Computed values

We ran DFT-HSE06 on BaLaCuS4 [I4mm] and found that its calculated band gap is 0.00 eV. When Y2Ag2Se3S [Cm] is calculated with DFT-HSE06, the mean distance from S to its 5 nearest neighbours is 2.709 Å and the mean distance from Se to its 5 nearest neighbours is 2.807 Å. When Zn2MnI6 [P-31m] is calculated with HLE17, the electron effective mass is 1.20 m_e. When TiCoZn intermetallic [Cmcm] is calculated with DFT-PBEsol (remark: without LO-TO splitting), the highest zone-center phonon is 307 cm-1. We ran DFT-PBEsol on BaSr2Cu6Ga3 intermetallic [C2/m] and found that its volume is 20.8 Å³/atom. When MgLaPd2Al intermetallic [I-4m2] is calculated with optB88-vdW, the density of states within about 0.2 eV of the Fermi level is 0.578 states/eV per atom. We ran DFT-PBEsol on the cobalt nickel germanide CoNiGe4 [R-3m] (under an applied pressure of 5 GPa) and found that its volume is 14.3 Å³/atom. When In4HgSeTe2 [P2/m] (under an applied pressure of 1 GPa) is calculated with HSEsol (remark: doubtful: differences from other cells or methods may come from unequal k-meshes, smearings or other settings), the density of states within about 0.2 eV of the Fermi level is 0.326 states/eV per atom. We ran HSEsol on ordered Mo0.8W0.2 [P-1] and found that its calculated band gap is 0.00 eV. We ran DFT-PBEsol on the calcium nickel carbide CaNiC [P42/mmc] (at the lattice parameters of CaNiN) and found that its mean distance to the nearest neighbour is 1.995 Å and its mean distance from the C site to its 2 nearest neighbours is 1.756 Å. When the magnesium lanthanum palladium germanide MgLaPd2Ge2 [P-3m1] is calculated with DFT-PBEsol, the bulk modulus is 102 GPa. When AuGeAs2 [C2/m] (+3% biaxial strain in the (100) plane) is calculated with DFT-r2SCAN, the lattice constant a is 11.27 Å, the lattice constant b is 3.772 Å, the lattice constant c is 4.270 Å, the density is 8.189 g/cm³, the mean distance to the nearest neighbour is 2.570 Å and the shortest distance from Au to its first shell of neighbours is 2.528 Å. When AuNCO [Cmcm] (on the lattice of AgNCO) is calculated with HSE06+D3(BJ), the calculated band gap is 1.91 eV. We ran DFT-r2SCAN on Rh6CuNiAl4 [I4/mmm] and found that its density is 9.024 g/cm³, its mean distance to the nearest neighbour is 2.546 Å, its lattice constant a is 4.197 Å, its lattice constant c is 17.71 Å, its mean distance from Cu to its 14 nearest neighbours is 2.729 Å and its mean distance from Ni to its 14 nearest neighbours is 2.732 Å. When InGa2AlSb4 [I-42m] is calculated with r2SCAN+SOC, the formation energy is -0.24 eV/atom. When Ta2AgPt5 intermetallic [P4/mmm] is calculated with DFT (LDA), the density of states within about 0.2 eV of the Fermi level is 0.424 states/eV per atom.